First-principles data

Task: estimate the r2SCAN result for an O atom (bonded to 2 Ga and 1 Zn; 3.31 Å from the defect) at an O vacancy (charge +2; the missing O was bonded to 2 Ga and 1 Zn; nearest metals Zn at 2.2 Å, In at 2.5 Å, Ga at 2.7 Å, Ga at 3.0 Å and Zn at 3.2 Å) in amorphous 2:3:1 indium-gallium-zinc oxide (remark: such values missed their lab check; a learned potential made the glass).
Answer: ¹⁷O quadrupolar coupling constant C_Q 5.72 MHz and electric field gradient asymmetry parameter 0.30

Q: What does r2SCAN+rVV10 give for polar orthorhombic (Pca21) Hf0.5Zr0.5O2 with Sr on 3.12% of the cation sites and compensating vacancies on 1.56% of the O sites ((001) film at 0% biaxial strain, one quasi-random Zr16Hf15SrO63 cell, uniform polarization reversal with oxygen crossing the cation planes, through Pbcm)?
A: The average anion displacement during polarization switching, measured against the cations is 0.689 Å and the path-averaged Z* per anion is -2.02 e.

Task: estimate the HSE06 ΔSCF on r2SCAN+rVV10 geometries result for a surface Al atom (bonded to 5 O, and to Cl of the adsorbate; 0.2 Å below the adsorbate-free surface's top heavy atom; one of 2 alike) beside intact adsorbed HfCl4 on clean (1-102)-oriented α-Al<sub>2</sub>O<sub>3</sub> surface (surface coverage 0.82 nm⁻²) (remark: its lab check passed, but had no case like this).
Answer: Al 2p3/2 BE shift from the substrate signal 0.10 eV

Q: What does harmonic transition-state theory on r2SCAN+rVV10//rev-vdW-DF2 give for CH<sub>2</sub>C* → CH<sub>2</sub>* + C* on Co/Si-terminated CoSi<sub>2</sub>(110) (remark: the same calculation in rev-vdW-DF2 missed its lab check on barriers)?
A: The 200 °C forward rate constant, log10(k/s⁻¹) is -2.5, the 300 °C forward rate constant, log10(k/s⁻¹) is 0.2, the 400 °C forward rate constant, log10(k/s⁻¹) is 2.1 and the lg(k<sub>rev</sub>/s⁻¹) at 300 °C, site-normalised, unit coverages is -1.3.

Q: What does DD-PBE0 give for F on O's site in amorphous In-Ga-Zn oxide (In:Ga:Zn = 4:2:3) (at an O site originally bonded to Ga at 1.88 Å, Zn at 2.05 Å, Zn at 2.06 Å, In at 2.41 Å) (remark: a learned potential made the glass; not checked against measurements; one site in one model)?
A: The Fermi level, counted upwards from the conduction band minimum, at which the ion takes two electrons and parts into a neutral O vacancy and a distant ion (charge +1) is 0.26 eV.

Task: estimate the LAK with a full core hole on r2SCAN geometries result for an O atom (neighbours Zn at 1.88 Å (which has 4 O), Zn at 1.93 Å (4 O), Zn at 2.11 Å (4 O), In at 2.13 Å (3 O); 2.5 Å from the defect) at an O vacancy (charge 0; the missing O was bonded to 2 In and 2 Zn; nearest metals In at 1.9 Å, In at 1.9 Å, Zn at 2.2 Å, Zn at 2.3 Å and Ga at 3.4 Å) in melt-quenched amorphous InGaZnO<sub>4</sub> (quench rate 3 K/ps) (smeared by 1 eV, energy axis anchored to the peak position measured for ZnO) (remark: such values missed their lab check; a learned potential made the glass).
Answer: O K-edge absorption threshold (taken at a cross-section of 0.25 Mb) 531.83 eV, spectral centroid E<sub>c</sub> of the oxygen K-edge absorption in the range 528 to 548 eV 538.69 eV, location of the 1st of 4 maxima in the O K-edge absorption cross-section 533.3 eV, photon energy of O K-edge absorption peak 2 of 4 535.1 eV, O K-edge XAS peak energy E<sub>peak</sub> (3rd of 4) 537.9 eV and O K-edge XAS peak position (4th of 4 peaks) 542.4 eV

Task: estimate the RPBE on r2SCAN geometries result for Ge on W's site in amorphous WN (mean over sites) (remark: not checked against measurements; a learned potential made the glass; some hops don't start from their lowest state; only 1 site gave a value; sites were chosen for an easy hop of the host's atom).
Answer: attractive interaction energy with a neighbouring W vacancy (negative if repulsive) -0.38 eV

Task: estimate the HSE06 on r2SCAN+rVV10 geometries result for m-HfO<sub>2</sub> (P21/c) with 1.56% S on the anion sublattice (fully relaxed Hf<sub>32</sub>O<sub>63</sub>S supercell) (remark: not checked against measurements).
Answer: highest occupied energy level vs. that of the polar Pca2_1 polymorph, aligned on the anions -0.04 eV and E<sub>CBM</sub> − E<sub>CBM</sub>(polar Pca21 phase), aligned at the anions -0.24 eV

Task: estimate the rev-vdW-DF2 result for the band of the Si-C stretch of CH3 bonded to Si (one mode per cell) at the reacting site after the step O-H* + HfCl4 → O-HfCl3* + HCl on α-cristobalite SiO<sub>2</sub>(101) with OSi(CH3)3 and OH surface densities of 2.4 and 2.4 nm⁻², respectively (supercell cross-section 1.6 nm²) (remark: one of several forms of this termination; the product may have lower forms).
Answer: average bond length for the stretching mode 1.875 Å

Task: estimate the r2SCAN with a full core hole result for an O atom (neighbours Ga at 1.82 Å (which has 4 O), Ga at 1.87 Å (4 O), Zn at 2.26 Å (5 O)) in amorphous Ga-Zn oxide (Ga:Zn = 5:1) (defect-free, quenched sample 4, rearranged to a lower form, 1 eV broadening, energy scale calibrated to ZnO's measured peak) (remark: not checked against measurements; a learned potential made the glass).
Answer: maximum cross-section σ<sub>max</sub> of the 1st of 3 O K-edge absorption peaks 1.27 Mb, O K-edge XAS peak cross-section (peak 2 of 3) 0.82 Mb and absolute height of the 3rd of 3 oxygen K-edge absorption peaks 0.40 Mb

Task: estimate the binary-encounter-Bethe (BEB) theory on G0W0 levels//ωB97X-D3(BJ) result for gaseous YI2 (name: yttrium diiodide) (remark: not checked against measurements).
Answer: total electron impact ionisation cross-section at 8 eV 0.344 Å², total electron impact ionisation cross-section at 10 eV 0.893 Å², total electron impact ionisation cross-section at 12 eV 3.40 Å², total electron impact ionisation cross-section at 15 eV 7.00 Å², total electron impact ionisation cross-section at 20 eV 11.0 Å² and total electron impact ionisation cross-section at 30 eV 15.2 Å²

Q: What does HSE06 on r2SCAN geometries give for an O atom (bonded to 2 In and 1 Zn; 3.62 Å from the defect) at an O vacancy (charge 0; the missing O was bonded to 1 In and 3 Zn; nearest metals Zn at 1.5 Å, Zn at 2.0 Å, Zn at 2.4 Å, In at 2.5 Å and Zn at 3.1 Å) in amorphous In-Zn-O with In:Zn = 1:5 (remark: such values missed their lab check; a learned potential made the glass)?
A: The ¹⁷O quadrupolar coupling constant C_Q is 5.79 MHz.

Task: estimate the PBEsol result for the band of the free N-H stretch of hydrogen-bonded NH2 bonded to Hf and Si (one mode per cell) at the reacting site after the step N-HfCl2(NH2)* + NH3 → N-HfCl(NH2)2* + HCl (earlier: HfCl4 binds at N-H and loses Cl as HCl, then NH3 replaces the grafted group's Cl with NH2, releasing HCl) on NH<sub>2</sub>/NH-terminated β-Si<sub>3</sub>N<sub>4</sub>(0001) (6.0 NH<sub>2</sub> nm⁻², 6.0 NH nm⁻²) (supercell cross-section 1.5 nm²) (remark: not checked against measurements; the product may have lower forms).
Answer: surface-normal component of the infrared intensity per cell 8.9 km/mol

Task: estimate the optB88-vdW//rev-vdW-DF2 result for the reaction Cu(P(CH3)3)(Cp)* → Cu(P(CH3)3)* + (Cp)* on Al-terminated θ-CuAl2(001) precovered with 6.0 C2H5 per nm² (cell cross-section 1.83 nm^2) (remark: the same calculation in rev-vdW-DF2 missed its lab check on clean surfaces' barriers; the surface itself rearranges; it may split as it lands; the saddle has no imaginary mode on a rigid slab; the layer rearranges into a higher form than its reference, and a lower one may exist; the search may have missed a lower arrangement of the layer; getting through the layer probably has a higher barrier).
Answer: transition-state energy relative to the adsorbed reactant 2.10 eV

Q: What does r2SCAN+rVV10//rev-vdW-DF2 give for the bond-breaking step HCOOH* → CHOH* + oxygen adatom on iridium (111) with a preadsorbed CO density of 3.9 nm⁻² (cell cross-section 1.03 nm^2) (remark: not checked against measurements)?
A: The ΔE<sub>r</sub> (each adsorbed species calculated separately) is 0.28 eV.

Task: estimate the r2SCAN+rVV10 on rev-vdW-DF2 geometries result for an ordered monolayer of the alcohol C10H5F17O (R-OH → RO* + H*, R = 1H,1H,2H,2H-perfluorodecyl, H* on a surface anion) on adsorbate-free hexagonal-phase La<sub>2</sub>O<sub>3</sub>(0001) (3.74 molecules/nm², 2 per cell) (remark: this kind of calculation missed its lab check; such changes were mostly too negative; includes a rearrangement of the surface).
Answer: work function change upon coating (vacuum level shift, no band bending) 0.68 eV

Task: estimate the transition-state theory on RPBE//r2SCAN+rVV10 result for the etch step CF4(g) → CF3 (on 1 Mg and 1 O) + F (on 1 Mg), with the surface's Mg-O parted (CF4 breaking its C-F bond) on bare (100)-oriented MgO substrate (supercell cross-section 1.41 nm²) (remark: not checked against measurements; a lower path may exist).
Answer: log10 of the reaction rate per free site in s⁻¹ from the gas phase at 1 Torr and 25 °C -44.3, log10 of the reaction rate per free site in s⁻¹ from the gas phase at 1 Torr and 250 °C -24.6 and log10 of the reaction rate per free site in s⁻¹ from the gas phase at 1 Torr and 600 °C -13.8

Q: What does PBE0-D3(BJ)/SMD//B3LYP-D4 with no outer waters and a literature proton hydration energy give for the solution-phase equilibrium [Pd(C<sub>2</sub>H<sub>4</sub>NO<sub>2</sub>)(H<sub>2</sub>O)<sub>2</sub>]⁺ ⇄ [Pd(C<sub>2</sub>H<sub>4</sub>NO<sub>2</sub>)(OH)(H<sub>2</sub>O)] + H⁺ (solvent: water) (ligand, in any protonation state: glycinate) (remark: the same calculation in ωB97M-V/SMD missed its lab check; the method's mean absolute error on like measurements is 4.1 log units; a structure keeps a stray imaginary mode)?
A: The pKa value at 25 °C is 5.9.

Q: What does HSE06 give for the Ag<sub>Zr</sub> defect in baddeleyite (zirconium oxide) (charge -2, spin 1/2, about C1 symmetry, nucleus: Zr with 7 O at 1.99 to 2.28 Å, 3.71 Å from the atom with the most spin)?
A: The atomic spin population (Voronoi partitioning) is 0.004 electrons, the s-orbital spin population in the atom's PAW sphere is 0.001 electrons, the p contribution to the site's PAW-sphere spin magnetisation is 0.001 electrons and the d-projected spin magnetization within the atom's PAW sphere is 0.003 electrons.

Task: estimate the transition-state theory on rev-vdW-DF2 on r2SCAN+rVV10 geometries result for one Ar atom in amorphous ZrSiO4 (remark: not checked against measurements; a learned potential made the glass; uncertain by an order of magnitude or more; a real film may be far more permeable).
Answer: median log10 gas permeability over 5 cells (mol·m⁻¹·s⁻¹·Pa⁻¹, dilute limit, 25 °C) -60.4, median log10 gas permeability over 5 cells (mol·m⁻¹·s⁻¹·Pa⁻¹, dilute limit, 200 °C) -43.4, median log10 gas permeability over 5 cells (mol·m⁻¹·s⁻¹·Pa⁻¹, dilute limit, 400 °C) -34.7 and median log10 gas permeability over 5 cells (mol·m⁻¹·s⁻¹·Pa⁻¹, dilute limit, 900 °C) -26.0

Task: estimate the PBEsol ΔSCF on HSE06 geometries result for an added N atom (bonded to 3 Si at 1.78 to 1.97 Å; 0.3 Å into the amorphous SiO2 from the interface at the Si face (0001) of 4H-SiC) at a C dangling bond (backed by three Si, a C adatom over a second-layer C) with N in place of the C (charge -1; spin moment 1 μB; 0.3 Å into the amorphous SiO2 from the interface at the Si face (0001) of 4H-SiC) in a stack of SiO<sub>2</sub> on the basal planes of 4H-SiC (remark: atoms' shifts narrowly missed their lab check; one small model of the interface; the mean of any spin-split line; its carriers may lie in a trap of the stack's own; atoms move off their sites).
Answer: N 1s core-electron binding energy (CEBE) from the 4H-SiC VBM, with one-line calibration to experiment 394.70 eV

Q: What does harmonic transition-state theory on r2SCAN+rVV10//rev-vdW-DF2 give for the surface reaction Ti(CH<sub>3</sub>CH(CH<sub>3</sub>)OH)(NH<sub>2</sub>)(ads) → Ti(NH<sub>2</sub>)(ads) + CH<sub>3</sub>CH(CH<sub>3</sub>)OH(ads) on TiN(100) with mixed N/Ti termination (remark: the same calculation in rev-vdW-DF2 missed its lab check on barriers; only an estimate, as no saddle converged)?
A: The 200 °C forward rate constant, log10(k/s⁻¹) is 7.2, the 300 °C forward rate constant, log10(k/s⁻¹) is 8.2 and the 400 °C forward rate constant, log10(k/s⁻¹) is 8.8.

Task: estimate the r2SCAN+rVV10 result for polar orthorhombic (Pca21) Hf0.5Zr0.5O2 with Ga on 3.12% of the cation sites, Sc on 3.12% of the cation sites and compensating vacancies on 1.56% of the O sites (stress-free, one quasi-random Hf15Zr15GaScO63 cell) (remark: not checked against measurements).
Answer: mean optical dielectric constant 4.85

Task: estimate the HSE06 on r2SCAN+rVV10 geometries result for polar o-HfO<sub>2</sub> with 12.5% of the cations replaced by Ti ((111)-oriented film at 0% epitaxial strain, biaxial, one Hf<sub>28</sub>Ti<sub>4</sub>O<sub>64</sub> special quasirandom structure, uniform switching in which polar layers become spacers and vice versa).
Answer: calculated E<sub>g</sub> (at the transition state) 4.98 eV